First-principles data

We ran HSE06 on r2SCAN geometries on Zn₂SnO₄ (P₄₁₂₂) with 6.25% Sb substitution for Zn (1.5×10²¹ cm⁻³) (neutral dopant in a periodic supercell, site coordinated by 4 O, undoped r2SCAN lattice parameters, site symmetry 2, without SOC) (remark: this method missed its lab check; the Fermi level is uncertain) and found that its EF relative to the VB edge is 4.614 eV and its upward shift of the absorption onset energy is 1.387 eV. We ran HSE06 on r2SCAN geometries on Zn₂SnO₄ (P₄₁₂₂) with 25% Sb substitution for Sn (3.1×10²¹ cm⁻³) (without spin-orbit coupling, periodic arrangement of neutral dopant atoms, undoped bulk r2SCAN cell dimensions) (remark: this method missed its lab check) and found that its EF relative to the VB edge is 4.624 eV, its upward shift of the absorption onset energy is 1.398 eV, its optical effective mass of electrons m*_opt is 0.577 m_e and its unscreened plasma frequency is 2.72 eV. When S-substituted BP (F-43m, P-site dopant fraction 3.12%, dopant concentration 1.3×10²¹ cm⁻³) (without spin-orbit coupling, periodic arrangement of neutral dopant atoms, undoped bulk r2SCAN cell dimensions) is calculated with TASK on r2SCAN geometries (remark: the same calculation in HSE06 missed its lab check), the EF relative to the VB edge is 1.775 eV, the optical effective mass of electrons m*_opt is 0.403 m_e and the unscreened plasma frequency is 2.14 eV. We ran DFT-r2SCAN on AlP (space group F-43m) doped with 7.6×10²⁰ cm⁻³ Si occupying 3.12% of the Al sublattice (without spin-orbit coupling, periodic arrangement of neutral dopant atoms, undoped bulk r2SCAN cell dimensions) (remark: the same calculation in HSE06 missed its lab check) and found that its EF relative to the VB edge is 2.232 eV, its optical effective mass of electrons m*_opt is 0.443 m_e and its unscreened plasma frequency is 1.54 eV. We ran HSE06 on r2SCAN geometries on S-substituted BAs (F-43m, As-site dopant fraction 6.25%, dopant concentration 2.3×10²¹ cm⁻³) (without spin-orbit coupling, periodic arrangement of neutral dopant atoms, undoped bulk r2SCAN cell dimensions) (remark: this method missed its lab check; the Fermi level is uncertain) and found that its EF relative to the VB edge is 2.227 eV.